First-principles data

When tetragonal BeCdGeO4 in I-4, #82 is calculated with r2SCAN+D3(BJ) (remark: doubtful: it includes the strain energy of another functional's geometry), the ΔEf is -2.03 eV/atom.
When rhombohedral Ga2Al2BN5 in R3m, #160 is calculated with LDA, the average volume per atom is 9.7 Å3/atom.
We ran PBEsol on rhombohedral ScAuO2 in R-3m, #166 (+1% biaxial strain in the (0001) plane) and found that its average volume per atom is 13.7 Å3/atom.
When tetragonal Ru2Al3 in I4/mmm, #139 (-1.5% biaxial strain in the (110) plane) is calculated with PET-MAD-S 1.6 (machine-learned potential), the strain energy Es is 7.822 meV/atom and the mean biaxial stress (tension positive) is -6.173 GPa.
We ran HISS on SrMg2H6 in P-31m and found that its bulk modulus B is 40 GPa.
When orthorhombic Ba2CuNiGe6 in Amm2, #38 (at 2 GPa) is calculated with r²SCAN, the calculated VBM–CBM gap is 0.00 eV.
When orthorhombic CaNiAg in Imma, #74 is calculated with HSE06, the calculated VBM–CBM gap is 0.00 eV.
We ran r2SCAN+rVV10 on rhombohedral MoSeTe in R3m, #160 and found that its conduction-band effective mass is 0.60 m0.